First-principles data

[HISS] Y2BiO2 (space group I4/mmm), +4.5% uniaxial strain along [100], other dimensions held: calculated band gap = 0.00 eV; vs expt.: unstrained Y2BiO2 (I4/mmm): band gap = 0 eV (a metal, no gap)
[PET-OMat-S (machine-learned potential)] K1 La1 Rb1 Te4 Y1 (space group P2/m, No. 10), ε_biax = -0.8% in the (001) plane: lowest optical phonon at the zone centre (negative if imaginary) = 42.51 cm⁻¹
[r2SCAN+SOC] rock-salt CsF (space group Fm-3m), +2.25% biaxial strain in the (001) plane: hole mass (harmonic mean over directions) = 1.888 m_e
[MVS] Al4Sb3N (space group Cm): density of states within about 0.4 eV of the Fermi level = 0.151 states/eV per atom